When trigonal Nb1 Re1 Se2 Te2 (space group P3m1) is calculated with PBE+D3(BJ), the formation energy is -0.31 eV per atom.
When tetragonal Al1 Co6 W1 (space group P4/mmm) is calculated with r2SCAN (remark: doubtful: it includes the strain energy of another functional's geometry), the formation energy is 0.01 eV per atom.
We ran r2SCAN on hexagonal Ca1 Cu5 (space group P6/mmm) ((0001) in-plane biaxial strain of +1.5%, no out-of-plane cell relaxation) and found that its mean nearest-neighbour distance is 2.568 Å, its shortest bond length from Ca to its first coordination sphere is 2.971 Å and its maximum first-shell bond length around calcium is 3.256 Å.
When rhombohedral As2 Pb1 Si1 (space group R3m) is calculated with rev-vdW-DF2, the volume per atom is 29.1 A^3/atom.